Simulation summary

formula, space group, theory, G-modulus [GPa], modulus of elasticity in tension [GPa]
YMgIr, Pnma, DFT-r2SCAN, 40, 107
KNbCl6, C2/c, r²SCAN+rVV10, 8, 21